Computed values

Crystal; Symmetry; Case; Theory; Remark; Result; expt.
cadmium arsenide (CdAs₂); I4₁22; Co-on-As substitution, site fraction 1/16; r2SCAN meta-GGA; -; "unit-cell edge length c 4.733 Å; average of the 4 shortest interatomic distances from the doping site 2.448 Å; relative change in volume per atom -1.272 %"; -
Sr-Ca-La-Ir compound SrCa₂LaIr; P4/mmm; neutral Ca antisite on the Sr site, supercell of 30 atoms; r2SCAN meta-GGA; -; "mean outward NN displacement Δr around the defect -0.043 Å; maximum change in position of a host atom 0.050 Å"; -
1T-Li₂NiO₂; -; (0001) surface plane, 14.8 Å thick layer; HSE06 hybrid DFT; -; γ_surf 0.4 J/m²; -
HfZrS₃Se; C2/m; two-dimensional structure, 5L; DFT-LDA; -; EA 5.7 eV; -
BaCu2P4; Fddd; (010) surface, 5.0 Å film; HSE12s; -; theoretical smallest direct gap 0.578 eV; -
platinum silicide (PtSi); I4/mcm; (100) surface plane, 8.2 Å thick layer; DFT (PBEsol); -; near-Fermi-level density of states (DOS, window half-width ≈ 0.2 eV) 0.385 states/eV per atom; -
Mg₃S₂Se; Cc; (010) surface plane, 12.2 Å thick layer; LAK; -; EA 2.9 eV; -
ordered Cd₀.₂₅Zn₀.₇₅S; Cm; (010) surface plane, 3.9 Å thick layer; r2SCAN meta-GGA; -; ionisation energy 6.5 eV; -
HfZr4Nb2N7; Cm; neutral N vacancy (site 4 of 7), 42-atom cell; HSE06 hybrid DFT; -; near-Fermi-level density of states (DOS, window half-width ≈ 0.4 eV) 0.274 states/eV per atom; -
Ag-Cu compound Ag₂Cu₅; R-3m; -; EAM (force field); -; bulk elastic modulus 144 GPa; -
CeRhIn5; P4/mmm; -; vdW-DF2; -; "near-Fermi-level density of states (DOS, window half-width ≈ 0.4 eV) 0.972 states/eV per atom; spin polarization near EF 39.49 %; largest local magnetic moment (spin contribution) 0.738 μB"; ordered moment 0.8 μB (for Ce, approximate value)
Ag3Sn; Imm2; (100) surface, 4.7 Å film; MACE-MPA-0 (machine-learned potential); -; γ_surf 0.6 J/m²; -
4H-Ag; P6₃/mmc; (11-20) surface plane, 4.3 Å thick layer; SCAN+rVV10; doubtful: it includes the strain energy of another functional's geometry; γ_surf 1.3 J/m²; Ag (Fm-3m): mean surface energy 1.14 J/m²
Mg2GeO4; Fd-3m; Cd substituting for Ge, 1 in 8; r2SCAN meta-GGA; -; "lattice parameter a 8.317 Å; average of the 4 shortest interatomic distances from the doping site 2.089 Å; relative change in volume per atom 2.526 %"; -
Sc2FePt; Fm-3m; -; v2-sregTM; -; near-Fermi-level density of states (DOS, window half-width ≈ 0.4 eV) 0.444 states/eV per atom; -
Cd₄S₂SeTe; Amm2; -; r2SCAN meta-GGA; -; formation energy from the elements -0.7 eV atom⁻¹; -